Calculated properties

compound & system & method & remark & initial-state O 1s binding-energy shift (relative to its element's mean in the defect-free film) [eV] & initial-state O 1s binding-energy shift (relative to the same atom without the defect) [eV] \\
\hline
amorphous InGaZnO4 of low density (4.75 g/cm³) & O atom (bonded to 1 In, 1 Ga and 1 Zn; 3.96 Å from the defect) at an O vacancy (charge +2; the missing O was bonded to 1 In and 3 Zn; nearest metals In at 2.0 Å, Zn at 2.0 Å, Zn at 2.3 Å, Zn at 3.1 Å and Zn at 3.2 Å) & DFT-r2SCAN & not checked against measurements; a learned potential made the glass; without the cell's charged background, about 0.2 eV higher per unit of positive charge; with the core hole its sign may differ & 0.12 & -0.36 \\